Task: estimate the LAK on r2SCAN geometries result for β-phase Ga₂O₃ (C2/m) doped on Ga sites to Sc/(Sc + Ga) = 1.67 at.% (6.3×10²⁰ Sc atoms/cm³) (periodic array of neutral dopants, site beside 6 O, at the undoped r2SCAN lattice, no spin-orbit coupling) (remark: not checked against measurements).
Answer: mean energy Ed − Ev of the Sc-derived d level within the conduction band 6.06 eV, lower edge of the Sc d level in the conduction band relative to the VBM 5.79 eV, E_max(Sc d level in CB) − Ev 6.34 eV, degree of filling of the Sc d-derived band lying in the conduction band 0.0 % and Sc character of the Sc d level in the conduction band 60 %

Q: What does LAK on r2SCAN geometries give for heavily scandium-doped InAs (F-43m, 1.1×10²¹ dopant atoms/cm³ on 6.25% of the indium sites) (periodic array of neutral dopants, at the undoped r2SCAN+rVV10 lattice, no spin-orbit coupling) (remark: not checked against measurements)?
A: The mean energy Ed − Ev of the Sc-derived d level within the conduction band is 2.59 eV, the lower edge of the Sc d level in the conduction band relative to the VBM is 1.99 eV, the E_max(Sc d level in CB) − Ev is 3.96 eV, the degree of filling of the Sc d-derived band lying in the conduction band is 0.0 % and the Sc character of the Sc d level in the conduction band is 47 %.